{"compound": "elementary step C2H2* → 2CH* on Al3Sc(111) (Al/Sc-terminated)", "method": "RPBE//rev-vdW-DF2", "remark": "not checked against measurements", "reaction energy for separately adsorbed reactants and products [eV]": 0.64}
{"compound": "second transition state in the aqueous cleavage of the Si-N bond of Si(NH2)2(OH)-NHSiH3 (a cluster model of silicon nitride) by HF with H3O⁺", "system": "3 further explicit waters, etchant at 1 mol/L, its parts already together, associative path; at this point: 2 H transfers", "method": "ωB97M-V/SMD//B3LYP-D4", "WBI of the Si–N bond to the leaving group": 0.78, "q_IAO(central Si) [e]": 1.81, "IAO charge on the leaving N [e]": -1.18}
{"compound": "surface reaction CH3C(CH)C(CH2)CH3* + O* ⟶ CH3C(C)C(CH2)CH3* + OH* on the Ru(0001) slab", "method": "optB88-vdW//rev-vdW-DF2", "remark": "not checked against measurements", "reaction energy for separately adsorbed reactants and products [eV]": 0.39}
{"compound": "Al(CH3)2Cl/θ-CuAl2(001) (Al-terminated)", "method": "RPBE//rev-vdW-DF2", "remark": "the same calculation in rev-vdW-DF2 missed its lab check on binding energies", "ΔG of adsorption at 200 °C and a pressure of 10 Pa, harmonic adsorbate model [eV]": 0.74, "ΔG of adsorption at 300 °C and a pressure of 10 Pa, harmonic adsorbate model [eV]": 1.00, "ΔG of adsorption at 400 °C and a pressure of 10 Pa, harmonic adsorbate model [eV]": 1.26}
{"compound": "methylated a-SiO2 representing SiOCH, with surface densities of 2.8 nm⁻² for Si-CH3 and 1.4 nm⁻² for OH", "system": "reaction [C2H3O2]* + MoO2Cl2 → Cl* + [C2H3O2]MoO2Cl at a full inhibitor layer of acetic acid (bound by AcOH + OH* → C2H3O2* + H2O; 0.7 per nm²), lateral cell area: 1.45 nm²", "method": "r2SCAN+rVV10", "remark": "an unconfirmed saddle; one patch of a glass that a learned potential made; the slab may have a lower form", "reacting Mo-O distance at the transition state [Å]": 1.95, "reacting Cl-Si distance at the transition state [Å]": 2.20, "reacting Mo-Cl distance at the transition state [Å]": 2.92, "reacting O-Si distance at the transition state [Å]": 3.26}
{"compound": "gas-phase reaction Ru(CH2CHCHCH2)(CO)3 → Ru(CO)3 + CH2CHCHCH2", "method": "a collision-limit estimate on r2SCAN-D4//PBE0-D3(BJ) with Lindemann falloff", "remark": "not checked against measurements", "log10 of the upper limit to the rate constant in s⁻¹ at 300 °C in 100 Pa of N2": -4.1}
{"compound": "amorphous In-Ga-Zn oxide (In:Ga:Zn = 10:1:1)", "system": "In atom (bonded to 5 O and 1 H; to 6 O without the defect; 2.21 Å from the defect) at an O vacancy holding one H (charge -1; as H on metal; the missing O was bonded to 4 In; nearest metals In at 2.2 Å, In at 2.2 Å, In at 2.2 Å, In at 2.3 Å and In at 3.6 Å)", "method": "DFT (r2SCAN)", "remark": "such values missed their lab check, which had only other elements; a learned potential made the glass; it may ionize in a larger cell; metals trap two of the electrons, and in HSE06 such forms are almost never as stable as charge +1; the sign means little, as η is near 1", "quadrupole coupling constant C_Q of ¹¹⁵In [MHz]": -228, "EFG asymmetry parameter η": 0.96}
{"compound": "amorphous indium zinc oxide with an atomic In:Zn ratio of 1:1", "system": "O atom (neighbours Zn at 1.94 Å (which has 4 O), In at 2.05 Å (4 O), In at 2.15 Å (6 O), Zn at 2.42 Å (5 O); 2.96 Å from the defect) at an O vacancy (charge +1; the missing O was bonded to 3 In; nearest metals In at 2.2 Å, In at 2.2 Å, In at 2.4 Å, Zn at 3.2 Å and Zn at 3.4 Å)", "method": "DFT (r2SCAN)", "remark": "not checked against measurements; a learned potential made the glass; it may ionize in a larger cell; this form is never the stable one in HSE06", "contact hyperfine parameter for O-17 [MHz]": -56.1, "¹⁷O HFC tensor principal value of least magnitude [MHz]": -47.3, "intermediate-magnitude principal component of the oxygen-17 hyperfine interaction [MHz]": -47.5, "¹⁷O hyperfine principal value (largest in magnitude) [MHz]": -73.4}
{"compound": "amorphous indium gallium oxide with an atomic In:Ga ratio of 1:5", "system": "Ga atom (bonded to 4 O; 3.66 Å from the defect) at an O vacancy holding one H (charge +1; as H on metal; the missing O was bonded to 3 Ga; nearest metals Ga at 1.8 Å, Ga at 2.2 Å, Ga at 2.3 Å, Ga at 2.8 Å and Ga at 3.4 Å)", "method": "DFT (r2SCAN)", "remark": "such values missed their lab check; a learned potential made the glass", "⁷¹Ga QCC (C_Q) [MHz]": -14.8, "EFG asymmetry parameter η": 0.40}
{"compound": "gaseous BMe2(iPr)⁺", "system": "doublet, cation of: isopropyldimethylborane", "method": "ωB97X-D3(BJ)", "shortest central atom–ligand distance d(B–C) [Å]": 1.527, "maximum centre-to-ligand B–C distance [Å]": 1.892, "smallest angle subtended at boron by two bonded carbon atoms [deg]": 108, "widest angle at boron between two B–C bonds [deg]": 138}
{"compound": "Ti:HfO2 in the non-polar Pbcn phase, 18.8% Ti on cation sites", "system": "stress-free, Hf26Ti6O64 SQS supercell, one configuration", "method": "DFT (LDA)", "remark": "not checked against measurements", "minimum pseudocubic lattice parameter [Å]": 4.818, "b_pc (a_pc ≤ b_pc ≤ c_pc) [Å]": 5.085, "longest pseudocubic lattice parameter [Å]": 5.605}
{"compound": "gaseous InMe2(NHMe)⁻", "system": "doublet, anion of: dimethyl(methylamido)indium", "method": "ωB97X-D3(BJ)", "distance from central In to ligand C [Å]": 2.219, "r(In-N) [Å]": 2.139, "angle between two In–C bonds [deg]": 113, "C–In–N interatomic angle [deg]": 105}
{"compound": "the gas-phase dissociative ionization e⁻ + OsO2Cl → OsO2⁺ + Cl + 2 e⁻", "method": "CCSD(T)//ωB97X-D3(BJ)", "remark": "not checked against measurements; some of this molecule's thresholds have a large triples correction", "0 K thermochemical threshold energy [eV]": 13.90}
{"compound": "reaction Ni(PF3)2(g) → Ni(PF3)(g) + PF3(g)", "method": "B2GP-PLYP-D3(BJ)//ωB97X-D3(BJ)", "remark": "not checked against measurements", "0 K bond dissociation energy [eV]": 1.83}
{"compound": "polar orthorhombic ZrO2", "system": "point defect N(O), Wyckoff 4a site, coordinated by 3 Zr and 1 O, mean neighbour distance 2.23 Å", "method": "G0W0 from r2SCAN + r2SCAN relaxation energies", "remark": "a charge may not be stable; an unsure finite-size correction; the carriers may be the host's own; the host's gap may be too narrow; not converged with the cell's size; not checked against measurements", "(+5/+4) level relative to the valence band maximum [eV]": 0.21}
{"compound": "otherwise clean Si0.5Ge0.5(001)-(2×1) coherently strained to Si (−2.0% strain)", "system": "reaction PH* → P* + H* (decomposition of an adsorbed fragment; the group's H moves to a surface Ge atom that is bonded to its site) bridging neighbouring atoms of two dimers in one row (Si and Si), 2.36 nm² slab cell", "method": "RPBE//r2SCAN+rVV10", "remark": "r2SCAN+rVV10 missed its lab check on barriers; one random arrangement of the alloy; the reference surface relaxed to a lower form", "activation barrier [eV]": 1.23, "activation energy of the reverse reaction [eV]": 0.75}
{"compound": "gaseous CHBr", "system": "name: bromomethylene", "method": "binary-encounter-Bethe (BEB) theory on Hartree-Fock orbitals with an ωB97M-V threshold", "remark": "not checked against measurements; a ground state's spin is unsure", "ionization rate constant K_iz for Maxwellian electrons at T_e = 2 eV [m³/s]": 2.1e-16, "ionization rate constant K_iz for Maxwellian electrons at T_e = 3 eV [m³/s]": 1.6e-15, "ionization rate constant K_iz for Maxwellian electrons at T_e = 5 eV [m³/s]": 1e-14, "ionization rate constant K_iz for Maxwellian electrons at T_e = 10 eV [m³/s]": 4.9e-14}
{"compound": "amorphous phase of In-Ga-Zn-O with 4:1:1 cation stoichiometry", "system": "O atom (neighbours Zn at 2.05 Å (which has 4 O), Ga at 2.05 Å (5 O), In at 2.17 Å (5 O), In at 2.23 Å (5 O)), undefected host, quenched structure no. 4, broadening width 1 eV, energies corrected to reproduce the experimental peak in ZnO", "method": "r2SCAN with half a core hole", "remark": "such values missed their lab check; a learned potential made the glass", "oxygen K-edge XAS onset (0.25 Mb cross-section threshold) [eV]": 531.21, "center of gravity of the O K-edge absorption from 528 to 548 eV [eV]": 538.48, "energy position of peak 1 of 3 in the O K-edge X-ray absorption near-edge structure [eV]": 534.6, "O K-edge XAS peak position (peak 2 of 3) [eV]": 537.9, "energy of the 3rd of 3 peaks in the O K-edge XAS spectrum [eV]": 541.9}
{"compound": "the asymmetric 52.2° grain boundary (3 -4 0)/(2 -11 10) (Σ75) in fcc Ir", "method": "DFT (r2SCAN)", "area-normalized excess volume [Å]": 0.33, "shortest iridium-iridium distance [Å]": 2.49}
{"compound": "Σ55 (756)[11-2] symmetric tilt grain boundary in bcc Ta", "method": "DFT (r2SCAN)", "shortest tantalum-tantalum distance [Å]": 2.52}
{"compound": "an isolated pair of neutral Mg and Ca atoms", "system": "lowest electronic state found, head-on collision, by centre-of-mass energy", "method": "scalar-relativistic PBE0", "remark": "not checked against measurements", "closest-approach distance at 1 eV [Å]": 2.667, "closest-approach distance at 3 eV [Å]": 2.166, "closest-approach distance at 10 eV [Å]": 1.600, "closest-approach distance at 30 eV [Å]": 1.251, "closest-approach distance at 100 eV [Å]": 0.911, "closest-approach distance at 300 eV [Å]": 0.628}
{"compound": "Rh2Al9", "space_group": "P21/c, #14", "system": "r2SCAN-relaxed structure, a < b < c", "method": "PBEsol + Boltzmann transport with a constant relaxation time", "remark": "the same calculation in r2SCAN missed its lab check on Hall coefficients for a constant mean free path", "directionally averaged low-field Hall coefficient R_0 at T = 295 K [×10⁻¹⁰ m³/C]": 3.04}
{"compound": "Si(100)-(2×1), with one H on each dimer atom", "system": "surface Si atom (bonded to H and 3 Si, and to Ru of the adsorbate; 0.2 Å below the adsorbate-free surface's top heavy atom) beside the adsorbed product of the step Si-H* + Ru(EtCp)(dmpd) → Si-Ru(EtCp)* + Hdmpd (dmpd = 2,4-dimethylpentadienyl), coverage 0.85 per nm²", "method": "r2SCAN ΔSCF on r2SCAN+rVV10 geometries", "remark": "its lab check passed, but had no case like this; the product may have lower forms", "E_B(Si 2p3/2) (adsorbate-free surface E_vac = 0, calibrated to one experimental line) [eV]": 103.95, "ΔBE(Si 2p3/2) vs. the substrate peak [eV]": 0.10, "Si 2p3/2 initial-state shift vs. the substrate line [eV]": 0.09, "ΔBE_final(Si 2p3/2) vs. substrate peak [eV]": 0.01}
{"compound": "elementary step CH3C(C)CH3* + * → CH3C(C)CH2* + H* on Rh(111)", "method": "rev-vdW-DF2", "stretched C-H bond length in the TS geometry (bond breaking) [Å]": 1.54, "magnitude of the TS imaginary frequency with the slab atoms held fixed [cm^-1]": 869, "q_Bader(ads) at the TS [e]": -0.26, "zero-point energy correction to the forward activation energy [eV]": -0.14}